DFT results

[r2SCAN+rVV10] isolated slab with 6 metal-atom layers built from bulk ferroelectric Pca21 ZrO₂ in the (100) orientation, polar axis c, 1×2 cell, bare, doped with 1 La for Zr and 1 F for O per 51 Å² cell, dopants in the outermost cation layer (remark: this method missed its lab check; the doped film is only metastable): E_seg(La) relative to mid-slab sites (negative if the segregated site is preferred) = -2.095 eV per La
[one-shot HSE06 on r2SCAN+rVV10 orbitals and geometries] unsupported (1̄11) nanosheet comprising 6 cationic layers of m-HfO₂ (P21/c), with 2 H2O taken up on each face, doped with 1 La for Hf and 1 interstitial H per 44 Å² cell, dopants in the outermost cation layer (remark: the same calculation in r2SCAN+rVV10 missed its lab check): E_seg(La) relative to mid-slab sites (negative if the segregated site is preferred) = -1.757 eV per La